Computed values

[r2SCAN] a-InGaZnO4 (low density, 4.75 g/cc), O atom (bonded to 1 In, 1 Ga and 1 Zn; 3.04 Å from the defect) at an O vacancy holding two H (charge 0; as two H on metals; the missing O was bonded to 2 In and 1 Zn; nearest metals In at 2.1 Å, In at 2.5 Å, Zn at 2.5 Å, Zn at 2.6 Å and Zn at 3.7 Å) (remark: not checked against measurements; a learned potential made the glass; with the core hole its sign may differ): initial-state O 1s binding-energy shift (relative to its element's mean in the defect-free film) = 0.34 eV, initial-state O 1s binding-energy shift (relative to the same atom without the defect) = -0.05 eV